DFT (PBEsol) run on V2TiO5 (Cmcm), (001) surface, 14.6 Å film finished: surface energy = 1.2 J/m²
DFT (PBEsol) run on Mg2Hg2ZnS5 (Cm), neutral S vacancy (next to 1 Hg, 1 Mg and 2 Zn), 30-atom cell, from the pure elements finished: formation energy = 2.3 eV
r2SCAN meta-GGA run on CdZn2SeTe2 (I-4m2) finished: lattice constant a = 4.314 Å, lattice constant c = 18.42 Å
DFT (PBEsol) run on IrCoCuAl intermetallic, slab cut parallel to the (110) plane, about 8 Å thick finished: density of states within about 0.2 eV of the Fermi level = 1.092 states/eV per atom, spin polarisation near the Fermi level = -58.84 %, largest spin moment on one atom = 1.477 μB
DFT (PBEsol) run on ScZr2Zn5 (I4/mmm) finished: formation energy = -0.3 eV per atom
r2SCAN meta-GGA run on titanium tin nitride (Ti2SnN) (R3m), (11-20) surface, 6.1 Å film finished: density of states within about 0.2 eV of the Fermi level = 0.537 states/eV per atom
HSE12s run on V3Cr4 intermetallic (R3m), Ta_V (site 1 of 3), 1 in 12 (remark: doubtful: it relaxed to a cell whose proportions differ from the given one's by over 8%) finished: density of states within about 0.4 eV of the Fermi level = 0.519 states/eV per atom
HSE06 hybrid DFT run on Y2Sc3SiTe5 (C2/m) (remark: doubtful: it includes the strain energy of another functional's geometry) finished: formation energy = -1.4 eV per atom
vdW-DF-cx run on Sn2PtSe5S (Cm) (remark: doubtful: it includes the strain energy of another functional's geometry) finished: energy of mixing from Sn2PtS6 and Sn2PtSe6 in the C2/m structure = 7.298 meV/atom
DFT-LDA run on lanthanum cobalt telluride (La5Co2Te) (Fmmm) finished: density of states within about 0.4 eV of the Fermi level = 1.031 states/eV per atom
PET-OMat-S (machine-learned potential) run on Mo2WPt6Cu3 (Cmmm) finished: formation energy = -0.3 eV per atom
r2SCAN+SOC run on Sc2Ru3Al intermetallic (Cmmm), (010) surface, 13.1 Å film finished: surface energy = 2.0 J/m²
WC run on La3SeO3 (R-3), neutral V_O, 28-atom cell, from the pure elements (remark: doubtful: it includes the strain energy of another functional's geometry) finished: formation energy = 6.4 eV
PBEsol+D3(BJ) run on Cs4SSe (R-3m), P substituting for S, 1 in 4 finished: net spin moment of the cell = 1 μB, largest spin moment on one atom = 0.705 μB
MACE-MPA-0 (machine-learned potential) run on barium scandium lead oxide (Ba6ScPbO2) (Fm-3m) finished: formation energy = -1.1 eV per atom
HSE06 hybrid DFT run on niobium vanadium fluoride (NbVF6) (Fm-3m), Hf_Nb, 1 in 4 (remark: not the ground state) finished: net spin moment of the cell = 9 μB, largest spin moment on one atom = 2.689 μB
DFT (PBEsol) run on Co3PtPd2 intermetallic (C2/m) finished: density of states within about 0.2 eV of the Fermi level = 1.030 states/eV per atom, spin polarisation near the Fermi level = -70.11 %, shear modulus (Hill average) = 89.43 GPa, Young's modulus (Hill average) = 237.3 GPa, largest spin moment on one atom = 1.889 μB, Poisson's ratio (Hill average) = 0.327
HSE06 hybrid DFT run on Ag2HgSnS2Te2 (Fmm2), Pb_Ag, 1 in 8 finished: calculated widest gap near the Fermi level = 0.355 eV, calculated gap between filled and empty levels = 0.000 eV
r2SCAN+D3(BJ)-ATM+SOC run on YPo (Fm-3m) finished: density of states within about 0.2 eV of the Fermi level = 0.674 states/eV per atom, mean Fermi velocity = 6.860 10⁵ m/s
HISS run on Sr2CuO2ClI (I4mm), (100) surface, 5.9 Å film finished: calculated band gap = 0.0 eV
r2SCAN meta-GGA run on HgSbP (P3m1), (11-20) surface, 5.8 Å film finished: electron affinity = 3.8 eV
DFT (PBEsol) run on Hg2Zn3Se3Te2 (Cm), (010) surface, 8.5 Å film finished: surface energy = 0.2 J/m²
PET-OMat-S (machine-learned potential) run on magnesium manganese fluoride (MgMn2F6) (R-3), (0001) surface, 10.1 Å film finished: surface energy = 0.2 J/m²
HSE06 hybrid DFT run on Ga2SbBi (P-4m2), neutral V_Bi, 32-atom cell (remark: doubtful) finished: net spin moment of the cell = 0.250 μB, largest spin moment on one atom = 0.024 μB